Compound & System & Theory & Remark & Activation barrier from the separately adsorbed reactants [eV] \\
\hline
cyclo[CCHCHCHCHCH]_ad + O_ad → cyclo[CCCHCHCHCH]_ad + OH_ad on the (10-11) surface of Ru & - & rev-vdW-DF2 & this method missed its lab check & 1.54 \\
H transfer from N$_{2}$H$_{4}$* to iPr-amd* to form HiPr-amd* and NH$_{2}$NH* on Cu(111) & HiPr-amd: N,N'-diisopropylacetamidine, iPr-amd: N,N'-diisopropylacetamidinate & r2SCAN+rVV10//rev-vdW-DF2 & the same calculation in rev-vdW-DF2 missed its lab check & 0.56 \\
reaction Ti(N(CH3)2)2Cl* + AlH(CH3)2Cl* → Ti(N(CH3)2)2(CH3)Cl* + AlH(CH3)Cl* on Al-terminated Al3Ti(110) & - & rev-vdW-DF2 & this method missed its lab check & 0.87 \\
reaction Rh(Me-amd)* + O* → Rh* + CH3NC(CH3)(O)NCH3* on Rh(111) & Me-amd: N,N'-dimethylacetamidinate & rev-vdW-DF2 & this method missed its lab check; the saddle is only one stage's, and another may be higher; the barrier may be too low, as DFT didn't follow the whole path; DFT didn't follow the whole path; the top lies below the separated reactants or products & 0.76 \\
surface reaction Ta(CH$_{3}$CH(CH$_{2}$)CH$_{3}$)F$_{4}$(ads) + H(ads) → TaF$_{4}$(ads) + CH$_{3}$CH(CH$_{3}$)CH$_{3}$(ads) on aluminum-terminated Al$_{3}$Ta(110) & - & r2SCAN+rVV10//rev-vdW-DF2 & the same calculation in rev-vdW-DF2 missed its lab check; a lower minimum lies just before the saddle & 0.36 \\
conversion of adsorbed NH$_{3}$ and adsorbed chlorine into adsorbed NH$_{2}$ and adsorbed HCl on Mo(321) & - & RPBE//rev-vdW-DF2 & the barrier may be too low, as DFT didn't follow the whole path & 2.36 \\
conversion of adsorbed CH$_{3}$OH and adsorbed fluorine into adsorbed CH$_{3}$O and adsorbed HF on W(110) & - & r2SCAN+rVV10//rev-vdW-DF2 & the same calculation in rev-vdW-DF2 missed its lab check; a lower minimum lies just before the saddle & 0.47 \\
Al-terminated γ-TiAl(110) surface reaction TiCl$_{4}$* + Al(N(CH$_{3}$)$_{2}$)3* → TiCl$_{3}$* + Al(N(CH$_{3}$)$_{2}$)3Cl* & - & RPBE//rev-vdW-DF2 & - & 1.09 \\
reaction TiCpCl3* + Si* → TiCpCl2* + SiCl* on Si-terminated C49-TiSi2(021) (axes a < c < b) & - & r2SCAN+rVV10//rev-vdW-DF2 & the same calculation in rev-vdW-DF2 missed its lab check; a lower path, on which other bonds change too, may exist; the barrier may be too low, as DFT didn't follow the whole path & 0.56 \\
*Ta(CH$_{3}$)$_{3}$Cl$_{2}$ + *H → *Ta(CH$_{3}$)$_{2}$Cl$_{2}$ + *CH$_{4}$ step over N-terminated ε-phase TaN(10-11) & - & rev-vdW-DF2 & this method missed its lab check; a lower path, on which other bonds change too, may exist; a much lower path may exist & 1.71 \\
reaction NH$_{2}$* + O* → NH* + OH* on Al-terminated θ-CuAl$_{2}$(001) & - & r2SCAN+rVV10//rev-vdW-DF2 & the same calculation in rev-vdW-DF2 missed its lab check; the saddle has no imaginary mode on a rigid slab & 1.59 \\
reaction NH* + O* → OH* + N* on Si-terminated tetragonal MoSi$_{2}$(112) & - & optB88-vdW//rev-vdW-DF2 & the same calculation in rev-vdW-DF2 missed its lab check & 0.74 \\
conversion of adsorbed CH$_{3}$C(O)O and adsorbed oxygen into adsorbed CH$_{2}$C(O)O and adsorbed OH on Ir(211) & - & rev-vdW-DF2 & this method missed its lab check & 2.09 \\
surface reaction MoO(OH)N(ads) + H(ads) → MoON(ads) + H$_{2}$O(ads) on Mo/N-terminated β-Mo$_{2}$N(001) & - & r2SCAN+rVV10//rev-vdW-DF2 & the same calculation in rev-vdW-DF2 missed its lab check; the saddle is only one stage's, and another may be higher; DFT didn't follow the whole path & 1.93 \\
reaction RhF* + H* → Rh* + HF* on Si-terminated MnP-type RhSi(011) (axes b < a < c) & - & rev-vdW-DF2 & this method missed its lab check; a bond is so stretched that an adsorbate may be little more than its pieces; the saddle is only one stage's, and another may be higher; the barrier may be far too high, as the path may not begin at the reactant's lowest pose; the path may not begin at the reactant's pose; DFT didn't follow the whole path & 0.97 \\
NH$_{3}$* + F* → NH$_{2}$* + HF* step on the (100) surface of TiN with mixed N/Ti termination & - & r2SCAN+rVV10//rev-vdW-DF2 & the same calculation in rev-vdW-DF2 missed its lab check; freeing the products takes more than this barrier; a lower minimum lies just before the saddle; a reactant or product has no intact minimum & 1.87 \\